Computed values

[LAK] BaNi2GeAs in C2/m, C2/m order with 56% unlike pairs (remark: doubtful: it includes the strain energy of another functional's geometry): energy relative to the C2/m order with 44% unlike pairs = -8.126 meV/atom
[HSE06@PBE] pyrochlore Cd2O7Ta2: calculated band gap = 3.53 eV [measured: band gap = 3.35 eV]
[DFT (PBEsol)] Ge7Si in No. 25: calculated band gap = 0.15 eV
[HSE06 hybrid DFT] CuO2Zn in No. 123, on the lattice of ZnCdO2: net magnetic moment = 0.25 μB per atom
[DFT (PBEsol)] GeO8Si2Sn in No. 71, +4.5% shear strain between [001] and [100]: mean distance to the nearest neighbour = 1.815 Å, shortest distance from Si to its first shell of neighbours = 1.785 Å, longest distance from Si to its first shell of neighbours = 1.911 Å
[PBE+U] Gd2LaNi4P4 in No. 71: net magnetic moment = 1.29 μB per atom
[DFT (PBEsol)] Br6Mg2Sn, two-dimensional crystal, +1.6% biaxial strain in its plane: energy relative to the unstrained cell = 2.209 meV/atom, mean in-plane stress, positive in tension = 0.540 N/m
[DFT (PBE)] As6Hf4Ni3Sb2 in No. 115: formation energy = -0.56 eV per atom
[MACE-MPA-0 (machine-learned potential)] IrO2 in P42/mnm, -0.75% biaxial strain in the (001) plane: energy relative to the unstrained cell = 1.537 meV/atom, mean in-plane stress, positive in tension = -3.005 GPa
[r2SCAN+rVV10] Ru4Ta3Ti in No. 65 (remark: doubtful: it includes the strain energy of another functional's geometry): formation energy = -0.47 eV per atom
[PBE+D3(BJ)] ZrTe2 in P-3m1, +2% biaxial strain in the (0001) plane: lattice constant a = 3.955 Å, lattice constant c = 6.479 Å, density = 6.556 g/cm³, mean distance to the nearest neighbour = 2.900 Å, shortest distance from Zr to its first shell of neighbours = 2.900 Å, longest distance from Zr to its first shell of neighbours = 2.900 Å [measured: unstrained ZrTe2 (P-3m1): density = 6.38 g/cm³; unstrained ZrTe2 (octahedral, P-3m1): a = 3.95, c = 6.63 Å (metal-rich sample)]
[DFT (PBE)] cubic F6Rb2Si, +0.5% uniaxial strain along [001]: static dielectric constant = 5.9
[DFT-LDA] delta-MoN in No. 186, started as P63mc: density of states within about 0.4 eV of the Fermi level = 0.396 states/eV per atom
[DFT (PBEsol)] CO4Si in No. 4: formation energy = -1.88 eV per atom
[HSE06 hybrid DFT] stannite Cu2GeTe4Zn: calculated band gap = 0.35 eV
[DFT (PBE)] D022 Al3Zr: volume = 17.7 Å³ per atom
[DFT (PBE)] IMgPZn in No. 156, +1.6% biaxial strain in the (0001) plane: energy relative to the unstrained cell = 4.054 meV/atom, mean in-plane stress, positive in tension = 1.318 GPa
[WC] O4TiZr in No. 119: volume = 12.8 Å³ per atom
[DFT (PBEsol)] CoNiAl2 in P2/m, -1.5% biaxial strain in the (010) plane: longest distance from Al to its first shell of neighbours = 2.732 Å, strain normal to the (010) plane = 1.378 %
[DFT-LDA] Mn3O8V in No. 166 (remark: doubtful: the average over energy may be far from the value at the Fermi level itself, and can even change the other way): spin polarisation near the Fermi level = 4.47 %
[HSE06@PBE] cubic GaN, at 4.5 GPa: calculated smallest direct gap = 2.949 eV [measured: GaN (cubic, F-43m) at ambient pressure: band gap = 3.3 eV]
[PET-MAD-S 1.6 (machine-learned potential)] AuCuSi4Zr2 in No. 115: bulk modulus = 122 GPa
[rev-vdW-DF2] GeMgO2 in No. 99 (remark: without LO-TO splitting): highest zone-center phonon frequency = 655 cm⁻¹
[r2SCAN meta-GGA] zinc-blende ZnS in F-43m: calculated smallest direct gap = 2.516 eV [measured: band gap = 3.6 eV (sphalerite, at Γ)]